Simulation summary

Sr$_4$LaMn$_5$O$_{13}$ in Pm
functional: r2SCAN+U and HSE06
electronic permittivity: 4.97
ionic permittivity: 14.3
refractive index: 2.23
birefringence: 0.021
reflectance below the gap: 0.145
electronic polarisability: 39.2 Å³ per formula unit

BaMnO$_2$Se in Cmcm
functional: r2SCAN and HSE06
electronic permittivity: 4.67
ionic permittivity: 5.72
refractive index: 2.16
birefringence: 0.191
reflectance below the gap: 0.135
electronic polarisability: 13.6 Å³ per formula unit

LiSr$_2$Al(CN$_2$)$_4$ in C2/c
functional: r2SCAN meta-GGA
static dielectric constant: 11.3

gamma-TeO$_2$ in P2$_1$2$_1$2$_1$, free holes
functional: r2SCAN+SOC
Seebeck coefficient at 600 K (doping 1e+18 per cm³): 768 μV/K
Seebeck coefficient at 600 K (doping 1e+19 per cm³): 570 μV/K
Seebeck coefficient at 600 K (doping 1e+20 per cm³): 372 μV/K
Seebeck coefficient at 600 K (doping 1e+21 per cm³): 177 μV/K

TeSe$_5$ in C2
functional: r2SCAN+rVV10 and r2SCAN
remark: signs depend on the cell's orientation
piezoelectric stress coefficient (e14): -0.01 C/m²
piezoelectric stress coefficient (e16): 0.50 C/m²
piezoelectric stress coefficient (e21): 0.48 C/m²
piezoelectric stress coefficient (e22): -0.99 C/m²
piezoelectric stress coefficient (e23): -0.17 C/m²
piezoelectric stress coefficient (e25): 0.17 C/m²

ordered Zr$_{0.25}$Ti$_{0.75}$N in Pm$\bar{3}$m, calculated at 300 K
functional: r2SCAN meta-GGA
remark: metallic, and in good metals electrons carry most of the heat; the lattice part leaves out scattering by electrons, so may be too high
electronic thermal conductivity by Wiedemann Franz at 300 K: 33 W/(m K)
lattice thermal conductivity: 24 W/(m K)
isotopically pure lattice thermal conductivity: 26 W/(m K)
lattice thermal conductivity in 100 nm grains: 12 W/(m K)
lattice thermal diffusivity: 7.8 mm²/s
isochoric heat capacity: 3.09 MJ/(m³ K)
heat capacity weighted anharmonic linewidth percent of frequency: 1.7

TlH$_2$PO$_3$ in Pna2$_1$
functional: r2SCAN meta-GGA
electron Frohlich coupling: 4.25
electron polaron binding: 154 meV
hole Frohlich coupling: 8.84
mean longitudinal polar phonon: 34 meV

TbBi$_2$O$_4$Cl in P4/mmm
functional: r2SCAN meta-GGA
rms displacement along one axis at 0 K (Tb): 0.031 Å
rms displacement along one axis at 0 K (Bi): 0.030 Å
rms displacement along one axis at 0 K (O): 0.055 Å
rms displacement along one axis at 0 K (Cl): 0.065 Å

CaAg$_2$Ge$_2$ in I4/mmm
functional: r2SCAN meta-GGA
highest phonon frequency: 264 cm-1
mean phonon frequency: 127 cm-1
Debye temperature of the mean phonon frequency: 243 K
widest phonon gap: 74 cm-1
zero point energy: 23.6 meV/atom
isochoric specific heat at 298 K: 0.300 J/(g K)

Ba$_2$PdZrO$_6$ in Fm$\bar{3}$m, calculated at 600 K
functional: r2SCAN meta-GGA
frequency below which heat is carried in 100 nm grains (50%): 102 cm-1
frequency below which heat is carried in 100 nm grains (90%): 318 cm-1

InSiSe$_3$ in P$\bar{3}$1m
functional: HSE06+SOC
undoped Seebeck coefficient with scattering by density of states (900 K): -862 μV/K

Rb$_2$ZrF$_6$ in P$\bar{3}$m1
functional: r2SCAN meta-GGA
rms displacement along one axis at 298 K (Rb): 0.142 Å
rms displacement along one axis at 298 K (Zr): 0.111 Å
rms displacement along one axis at 298 K (F): 0.171 Å